Relaxed structures from a DFT study of a Ga vacancy near the interface of pseudomorphic Al0.5Ga0.5N on GaN(0001)

They can include metastable forms and reference structures, such as a clean host or a free molecule. Learned potentials proposed many of the starting structures, and made any amorphous part.

A periodic cell (Al80Ga239N320, charge +1), relaxed in HSE06:
639
Lattice="12.7344 11.0283 0 -12.7344 11.0283 0 0 0 25.6158" pbc="T T T"
N -0.003 1.837 0.718
N -4.779 4.595 0.679
N -1.594 4.598 0.721
N 1.588 4.595 0.681
N 4.778 4.598 0.726
N -6.37 7.351 0.679
N -3.183 7.354 0.724
N -0.006 7.354 0.676
N 3.185 7.359 0.718
N 6.367 7.354 0.677
N -11.142 10.107 0.721
N -7.962 10.105 0.677
N -4.774 10.11 0.724
N -1.595 10.109 0.679
N 1.592 10.112 0.723
N 4.773 10.11 0.679
N 7.96 10.112 0.723
N 11.139 10.107 0.679
N -9.554 12.864 0.681
N -6.363 12.866 0.718
N -3.186 12.866 0.679
N 0.001 12.869 0.723
N 3.181 12.866 0.679
N 6.368 12.869 0.723
N 9.547 12.866 0.679
N -4.775 15.624 0.677
N -1.59 15.625 0.723
N 1.589 15.623 0.679
N 4.776 15.625 0.724
N -3.183 18.382 0.724
N -0.003 18.379 0.679
N 3.185 18.381 0.724
Ga -3.193 3.673 1.328
Ga -0.005 3.676 1.329
Ga 3.178 3.674 1.309
Ga -4.781 6.43 1.329
Ga -1.589 6.437 1.341
Ga 1.585 6.44 1.315
Ga 4.78 6.446 1.329
Ga -9.547 9.191 1.342
Ga -6.371 9.185 1.328
Ga -3.179 9.193 1.343
Ga -0.006 9.191 1.328
Ga 3.187 9.199 1.341
Ga 6.362 9.191 1.328
Ga 9.554 9.193 1.343
Ga -11.146 11.945 1.329
Ga -7.958 11.939 1.316
Ga -4.768 11.948 1.341
Ga -1.596 11.946 1.329
Ga 4.769 11.947 1.329
Ga 11.133 11.943 1.327
Ga 1.596 11.953 1.343
Ga 7.961 11.951 1.343
Ga -6.355 14.704 1.329
Ga -3.186 14.702 1.328
Ga 0.005 14.708 1.343
Ga 3.178 14.703 1.33
Ga 6.37 14.708 1.343
Ga -4.78 17.46 1.328
Ga -1.588 17.464 1.343
Ga 1.586 17.458 1.33
Ga 4.779 17.464 1.343
Ga -0.008 20.213 1.328
N -3.188 3.675 3.291
N -0.005 3.672 3.288
N 3.18 3.675 3.3
N -4.777 6.432 3.292
N -1.589 6.434 3.301
N 1.591 6.441 3.28
N 4.774 6.443 3.288
N -9.55 9.193 3.302
N -6.368 9.189 3.292
N -3.181 9.191 3.3
N -0.002 9.192 3.292
N 3.184 9.195 3.3
N 6.364 9.191 3.292
N 9.55 9.191 3.3
N -11.15 11.946 3.288
N -7.955 11.944 3.281
N -4.772 11.947 3.301
N -1.593 11.947 3.292
N 4.772 11.948 3.292
N 7.958 11.949 3.3
N 11.137 11.945 3.292
N 1.593 11.951 3.3
N -6.361 14.7 3.289
N -3.186 14.703 3.292
N 0.001 14.707 3.3
N 3.181 14.705 3.292
N 6.367 14.707 3.3
N -4.781 17.46 3.293
N -1.592 17.463 3.3
N 1.589 17.462 3.293
N 4.776 17.464 3.301
N -0.005 20.217 3.292
Ga -0.007 1.834 3.917
Ga -4.778 4.596 3.929
Ga -1.598 4.594 3.921
Ga 1.586 4.599 3.873
Ga 4.778 4.598 3.87
Ga -6.367 7.351 3.929
Ga -3.186 7.352 3.926
Ga -0.001 7.357 3.924
Ga 3.182 7.359 3.917
Ga 6.368 7.358 3.925
Ga -11.148 10.105 3.921
Ga -7.957 10.106 3.925
Ga -4.775 10.106 3.925
Ga -1.592 10.112 3.929
Ga 1.589 10.114 3.925
Ga 4.776 10.115 3.929
Ga 7.957 10.111 3.925
Ga 11.14 10.107 3.928
Ga -9.551 12.862 3.874
Ga -6.364 12.863 3.918
Ga -3.18 12.867 3.929
Ga -0.001 12.868 3.926
Ga 3.183 12.87 3.93
Ga 6.364 12.868 3.926
Ga 9.547 12.867 3.928
Ga -4.772 15.624 3.925
Ga -1.592 15.623 3.926
Ga 1.592 15.625 3.93
Ga 4.773 15.624 3.927
Ga -3.185 18.38 3.926
Ga -0.001 18.379 3.929
Ga 3.182 18.379 3.927
N 1.382 4.716 5.809
N 4.982 4.717 5.809
N -9.553 12.623 5.812
N -0.012 1.831 5.887
N -4.78 4.596 5.888
N -1.605 4.595 5.887
N -6.367 7.348 5.888
N -3.184 7.351 5.888
N -0.006 7.364 5.888
N 3.182 7.365 5.888
N 6.373 7.365 5.889
N -11.151 10.097 5.887
N -7.954 10.099 5.889
N -4.774 10.105 5.888
N -1.595 10.113 5.888
N 1.589 10.114 5.887
N 4.776 10.115 5.889
N 7.96 10.113 5.886
N 11.139 10.105 5.889
N -6.359 12.86 5.888
N -3.181 12.867 5.889
N -0.001 12.868 5.887
N 3.183 12.869 5.889
N 6.365 12.868 5.887
N 9.546 12.867 5.889
N -4.765 15.624 5.889
N -1.59 15.623 5.886
N 1.592 15.624 5.889
N 4.773 15.624 5.887
N -3.186 18.379 5.888
N -0.002 18.376 5.888
N 3.182 18.38 5.888
Ga -0.05 3.642 6.546
Ga -3.199 3.674 6.524
Ga -4.776 6.431 6.523
Ga -1.596 6.435 6.523
Ga 1.596 6.492 6.546
Ga 4.77 6.493 6.547
Ga -9.553 9.184 6.523
Ga -6.358 9.179 6.524
Ga -3.182 9.188 6.523
Ga -0.004 9.205 6.524
Ga 3.182 9.211 6.524
Ga 6.37 9.206 6.524
Ga 9.546 9.188 6.523
Ga -11.198 11.919 6.547
Ga -7.907 11.921 6.548
Ga -4.76 11.937 6.524
Ga -1.588 11.95 6.523
Ga 7.953 11.95 6.523
Ga 11.124 11.937 6.524
Ga 1.591 11.954 6.523
Ga 4.774 11.954 6.523
Ga -6.321 14.671 6.548
Ga -3.17 14.702 6.524
Ga 0.002 14.705 6.523
Ga 3.183 14.706 6.523
Ga 6.362 14.705 6.523
Ga -4.773 17.464 6.524
Ga -1.594 17.459 6.523
Ga 1.591 17.46 6.523
Ga 4.774 17.46 6.522
Ga -0.011 20.206 6.524
N -3.188 3.675 8.48
N -0.01 3.67 8.489
N -4.775 6.432 8.48
N -1.592 6.433 8.483
N 1.591 6.444 8.487
N 4.774 6.444 8.49
N -9.552 9.19 8.483
N -6.364 9.187 8.481
N -3.183 9.19 8.483
N -0.001 9.195 8.48
N 3.182 9.191 8.485
N 6.366 9.195 8.481
N 9.547 9.19 8.483
N -11.153 11.941 8.49
N -7.951 11.941 8.488
N -4.776 11.946 8.484
N -1.592 11.948 8.48
N 1.591 11.949 8.483
N 4.774 11.949 8.48
N 7.957 11.948 8.483
N 11.14 11.947 8.482
N -6.359 14.699 8.49
N -3.181 14.703 8.481
N 0 14.704 8.482
N 3.183 14.705 8.48
N 6.364 14.705 8.482
N -4.778 17.461 8.481
N -1.595 17.46 8.483
N 1.59 17.462 8.48
N 4.774 17.462 8.482
N -0.005 20.215 8.481
N 3.184 3.674 8.739
Ga -0.011 1.832 9.136
Ga -4.78 4.595 9.117
Ga -1.61 4.598 9.124
Ga 1.54 4.625 9.131
Ga 4.826 4.625 9.136
Ga -6.366 7.348 9.117
Ga -3.188 7.352 9.119
Ga -0.011 7.365 9.122
Ga 3.181 7.362 9.136
Ga 6.378 7.366 9.122
Ga -11.15 10.092 9.125
Ga -7.954 10.093 9.122
Ga -4.775 10.106 9.121
Ga -1.593 10.113 9.117
Ga 1.589 10.114 9.121
Ga 4.775 10.115 9.118
Ga 7.958 10.112 9.12
Ga 11.139 10.107 9.118
Ga -9.551 12.805 9.133
Ga -6.361 12.86 9.137
Ga -3.18 12.866 9.119
Ga -0.001 12.867 9.119
Ga 3.183 12.869 9.116
Ga 6.364 12.867 9.119
Ga 9.547 12.866 9.118
Ga -4.759 15.628 9.123
Ga -1.59 15.622 9.12
Ga 1.593 15.624 9.116
Ga 4.772 15.622 9.118
Ga -3.184 18.381 9.12
Ga -0.001 18.376 9.117
Ga 3.181 18.376 9.119
N -0.005 1.836 11.086
N -4.775 4.596 11.072
N -1.597 4.593 11.079
N 1.586 4.6 11.082
N 4.779 4.598 11.089
N -6.366 7.352 11.072
N -3.187 7.35 11.078
N 0 7.355 11.074
N 3.18 7.352 11.086
N 6.369 7.355 11.074
N -11.147 10.106 11.08
N -7.957 10.108 11.074
N -4.779 10.107 11.079
N -1.591 10.111 11.073
N 1.588 10.108 11.079
N 4.776 10.111 11.073
N 7.955 10.109 11.079
N 11.143 10.11 11.073
N -9.55 12.858 11.083
N -6.37 12.864 11.086
N -3.183 12.867 11.073
N -0.004 12.865 11.078
N 3.184 12.868 11.072
N 6.363 12.865 11.078
N 9.552 12.868 11.073
N -4.773 15.625 11.074
N -1.595 15.622 11.078
N 1.593 15.625 11.072
N 4.771 15.622 11.077
N -3.188 18.379 11.078
N 0 18.381 11.072
N 3.18 18.379 11.077
Ga -3.191 3.674 11.72
Ga -0.007 3.675 11.717
Ga 3.18 3.674 11.72
Ga -4.779 6.431 11.718
Ga -1.593 6.435 11.71
Ga 1.586 6.44 11.728
Ga 4.778 6.442 11.718
Ga -9.55 9.188 11.71
Ga -6.369 9.186 11.72
Ga -3.182 9.191 11.708
Ga -0.004 9.192 11.72
Ga 3.184 9.197 11.712
Ga 6.364 9.193 11.721
Ga 9.55 9.191 11.708
Ga -11.148 11.942 11.718
Ga -7.957 11.939 11.729
Ga -4.77 11.945 11.712
Ga -1.594 11.947 11.719
Ga 4.771 11.948 11.718
Ga 7.958 11.949 11.708
Ga 11.134 11.943 11.723
Ga 1.592 11.95 11.707
Ga -6.358 14.703 11.718
Ga -3.184 14.702 11.721
Ga 0.002 14.706 11.707
Ga 3.18 14.703 11.717
Ga 6.366 14.706 11.707
Ga -4.777 17.461 11.722
Ga -1.591 17.462 11.708
Ga 1.588 17.459 11.718
Ga 4.776 17.461 11.707
Ga -0.006 20.214 11.72
N -3.215 3.659 13.685
N 0.029 3.694 13.665
N 3.152 3.659 13.682
N -4.806 6.416 13.684
N 1.561 6.416 13.688
N -1.562 6.451 13.661
N 4.805 6.452 13.665
N -9.521 9.208 13.661
N -6.398 9.173 13.685
N -3.154 9.208 13.66
N -0.031 9.173 13.685
N 3.213 9.209 13.663
N 6.336 9.173 13.685
N 9.58 9.208 13.661
N -7.989 11.929 13.688
N -1.623 11.93 13.684
N 4.744 11.93 13.684
N 11.111 11.93 13.686
N -11.114 11.964 13.665
N -4.745 11.965 13.663
N 1.621 11.965 13.66
N 7.989 11.965 13.66
N -6.337 14.722 13.666
N -3.215 14.687 13.685
N 0.03 14.722 13.66
N 3.152 14.687 13.683
N 6.397 14.722 13.66
N -4.807 17.444 13.685
N 1.56 17.444 13.683
N -1.563 17.479 13.66
N 4.805 17.48 13.66
N -0.032 20.201 13.685
Ga -0.001 1.838 14.286
Al -4.779 4.595 14.267
Ga -1.593 4.598 14.284
Al 1.589 4.595 14.271
Ga 4.777 4.597 14.285
Al -6.37 7.351 14.267
Ga -3.183 7.354 14.281
Al -0.004 7.353 14.271
Ga 3.185 7.356 14.286
Al 6.367 7.353 14.271
Ga -11.142 10.108 14.284
Al -7.961 10.106 14.271
Ga -4.773 10.11 14.282
Al -1.594 10.109 14.268
Ga 1.593 10.113 14.282
Al 4.773 10.11 14.268
Ga 7.961 10.112 14.281
Al 11.14 10.108 14.269
Al -9.553 12.865 14.271
Ga -6.364 12.867 14.286
Al -3.185 12.866 14.269
Ga 0.002 12.868 14.28
Al 3.181 12.866 14.267
Ga 6.368 12.868 14.28
Al 9.547 12.866 14.269
Al -4.776 15.624 14.271
Ga -1.589 15.625 14.281
Al 1.59 15.623 14.266
Ga 4.777 15.625 14.28
Ga -3.181 18.382 14.282
Al -0.002 18.379 14.267
Ga 3.185 18.381 14.281
N 0.028 1.855 16.24
N -4.809 4.577 16.162
N -1.564 4.612 16.239
N 1.559 4.576 16.164
N 4.803 4.612 16.239
N -6.4 7.334 16.162
N -0.033 7.334 16.164
N 6.334 7.334 16.164
N -3.156 7.369 16.238
N 3.211 7.369 16.24
N -11.115 10.126 16.239
N -7.992 10.091 16.164
N -4.748 10.126 16.238
N -1.625 10.091 16.163
N 1.619 10.126 16.238
N 4.742 10.091 16.163
N 7.987 10.126 16.238
N 11.109 10.091 16.163
N -9.584 12.848 16.164
N -3.217 12.848 16.163
N 3.15 12.848 16.162
N 9.518 12.848 16.163
N -6.339 12.883 16.24
N 0.028 12.883 16.237
N 6.395 12.883 16.237
N -4.809 15.605 16.164
N -1.564 15.64 16.237
N 1.558 15.605 16.162
N 4.803 15.64 16.237
N -3.156 18.397 16.238
N -0.033 18.362 16.162
N 3.211 18.397 16.237
Ga -3.195 3.671 16.808
Al 0.004 3.68 16.805
Ga 3.173 3.671 16.81
Ga -4.786 6.428 16.807
Al -1.588 6.437 16.804
Ga 1.581 6.428 16.809
Al 4.78 6.437 16.805
Al -9.546 9.193 16.804
Ga -6.377 9.184 16.808
Al -3.179 9.194 16.803
Ga -0.01 9.186 16.808
Al 3.188 9.195 16.804
Ga 6.357 9.186 16.808
Al 9.555 9.194 16.803
Ga -7.969 11.942 16.809
Ga -1.601 11.942 16.807
Ga 4.765 11.943 16.807
Ga 11.131 11.942 16.809
Al -11.138 11.95 16.805
Al -4.77 11.95 16.804
Al 1.596 11.951 16.802
Al 7.963 11.951 16.803
Al -6.362 14.708 16.805
Ga -3.193 14.699 16.808
Al 0.005 14.708 16.802
Ga 3.174 14.699 16.806
Al 6.371 14.708 16.802
Ga -4.785 17.457 16.809
Al -1.587 17.465 16.803
Ga 1.582 17.456 16.807
Al 4.78 17.464 16.802
Ga -0.011 20.213 16.808
N 0.034 3.696 18.698
N -1.559 6.453 18.697
N 4.809 6.453 18.698
N -9.518 9.21 18.697
N -3.15 9.21 18.696
N 3.217 9.21 18.697
N 9.584 9.21 18.697
N -11.109 11.967 18.698
N -4.742 11.967 18.697
N 1.625 11.968 18.696
N 7.992 11.967 18.696
N -6.334 14.724 18.698
N 0.033 14.725 18.696
N 6.4 14.725 18.696
N -1.559 17.482 18.696
N 4.809 17.481 18.696
N -3.216 3.658 18.766
N 3.151 3.658 18.768
N -4.808 6.415 18.765
N 1.559 6.415 18.767
N -6.4 9.172 18.766
N -0.032 9.172 18.766
N 6.335 9.173 18.766
N -7.991 11.929 18.767
N -1.624 11.929 18.765
N 4.743 11.93 18.765
N 11.11 11.929 18.766
N -3.216 14.687 18.766
N 3.151 14.687 18.765
N -4.808 17.444 18.766
N 1.559 17.444 18.765
N -0.032 20.201 18.766
Ga 0.007 1.843 19.335
Al -4.782 4.592 19.334
Ga -1.585 4.6 19.335
Al 1.585 4.592 19.335
Ga 4.783 4.601 19.336
Al -6.374 7.349 19.334
Al -0.007 7.35 19.334
Al 6.361 7.35 19.334
Ga -3.177 7.357 19.335
Ga 3.191 7.358 19.336
Ga -11.135 10.114 19.335
Al -7.965 10.106 19.334
Ga -4.768 10.114 19.335
Al -1.598 10.107 19.334
Ga 1.599 10.115 19.334
Al 4.769 10.107 19.334
Ga 7.966 10.115 19.335
Al 11.136 10.106 19.334
Al -9.557 12.863 19.335
Ga -6.359 12.871 19.336
Al -3.189 12.863 19.334
Ga 0.008 12.872 19.334
Al 3.177 12.864 19.333
Ga 6.374 12.872 19.334
Al 9.544 12.863 19.334
Al -4.781 15.621 19.334
Ga -1.584 15.629 19.335
Al 1.585 15.62 19.333
Ga 4.783 15.628 19.334
Ga -3.175 18.386 19.335
Al -0.006 18.377 19.334
Ga 3.191 18.385 19.334
N -4.811 4.576 21.226
N 1.556 4.575 21.228
N -6.403 7.332 21.226
N -0.036 7.333 21.227
N 6.332 7.333 21.227
N -7.995 10.089 21.227
N -1.628 10.09 21.226
N 4.74 10.09 21.226
N 11.107 10.089 21.226
N -9.586 12.847 21.229
N -3.219 12.847 21.226
N 3.148 12.847 21.226
N 9.515 12.847 21.226
N -4.811 15.604 21.227
N 1.556 15.604 21.226
N -0.036 18.36 21.226
N 0.029 1.856 21.297
N -1.562 4.613 21.296
N 4.805 4.613 21.298
N -3.154 7.37 21.296
N 3.213 7.37 21.297
N -11.113 10.127 21.296
N -4.746 10.127 21.296
N 1.621 10.128 21.295
N 7.989 10.127 21.296
N -6.337 12.884 21.297
N 0.03 12.885 21.295
N 6.397 12.885 21.295
N -1.562 15.641 21.296
N 4.805 15.641 21.295
N -3.154 18.399 21.296
N 3.213 18.398 21.295
Ga -3.196 3.671 21.862
Al 0.003 3.68 21.863
Ga 3.173 3.671 21.863
Ga -4.786 6.428 21.862
Al -1.588 6.437 21.863
Ga 1.58 6.429 21.862
Al 4.78 6.438 21.863
Al -9.546 9.192 21.863
Ga -6.377 9.184 21.862
Al -3.179 9.194 21.864
Ga -0.011 9.186 21.862
Al 3.188 9.196 21.863
Ga 6.356 9.186 21.862
Al 9.555 9.194 21.864
Al -11.139 11.95 21.864
Ga -7.969 11.941 21.862
Al -4.77 11.95 21.863
Ga -1.602 11.942 21.862
Ga 4.764 11.943 21.862
Ga 11.13 11.941 21.861
Al 1.596 11.952 21.864
Al 7.963 11.951 21.864
Al -6.362 14.708 21.864
Ga -3.193 14.699 21.862
Al 0.005 14.708 21.864
Ga 3.173 14.699 21.862
Al 6.371 14.708 21.864
Ga -4.785 17.457 21.861
Al -1.587 17.465 21.864
Ga 1.581 17.456 21.862
Al 4.78 17.464 21.864
Ga -0.011 20.212 21.862
N -3.219 3.657 23.821
N 0.034 3.697 23.76
N 3.149 3.657 23.825
N -4.81 6.414 23.822
N 1.557 6.415 23.823
N -1.558 6.455 23.759
N 4.811 6.455 23.761
N -9.516 9.21 23.759
N -6.401 9.171 23.821
N -3.149 9.211 23.76
N -0.035 9.173 23.821
N 3.218 9.213 23.758
N 6.332 9.172 23.821
N 9.585 9.211 23.76
N -7.993 11.927 23.823
N -1.626 11.929 23.822
N 4.741 11.929 23.821
N 11.106 11.927 23.821
N -11.108 11.967 23.76
N -4.739 11.967 23.759
N 1.626 11.969 23.759
N 7.993 11.968 23.759
N -6.332 14.726 23.761
N -3.217 14.685 23.821
N 0.035 14.725 23.759
N 3.149 14.686 23.822
N 6.401 14.725 23.759
N -4.809 17.443 23.821
N 1.557 17.442 23.822
N -1.557 17.482 23.76
N 4.81 17.482 23.76
N -0.035 20.199 23.821
Ga 0.002 1.84 24.38
Al -4.781 4.594 24.394
Ga -1.59 4.6 24.382
Al 1.586 4.595 24.391
Ga 4.782 4.6 24.382
Al -6.372 7.35 24.395
Ga -3.18 7.356 24.385
Al -0.007 7.353 24.391
Ga 3.188 7.359 24.38
Al 6.365 7.353 24.392
Ga -11.139 10.109 24.382
Al -7.963 10.104 24.392
Ga -4.77 10.112 24.385
Al -1.596 10.109 24.394
Ga 1.596 10.115 24.385
Al 4.771 10.11 24.394
Ga 7.964 10.114 24.385
Al 11.137 10.107 24.394
Al -9.555 12.863 24.391
Ga -6.36 12.868 24.38
Al -3.186 12.865 24.394
Ga 0.005 12.871 24.386
Al 3.179 12.866 24.395
Ga 6.371 12.871 24.386
Al 9.545 12.865 24.394
Al -4.777 15.623 24.392
Ga -1.586 15.627 24.386
Al 1.588 15.622 24.395
Ga 4.78 15.627 24.386
Ga -3.178 18.384 24.386
Al -0.004 18.378 24.395
Ga 3.188 18.382 24.386
